First-principles data

According to r2SCAN, S dopant at the fcc-Cu Σ17[001](410) STGB (on a Cu site at a distance of 1.1 Å from the grain boundary plane, 1 solute atom per 0.79 nm² of boundary) (remark: this method missed its lab check) has a segregation energy from substitutional solution in bulk copper (negative when the solute is bound) of -1.04 eV.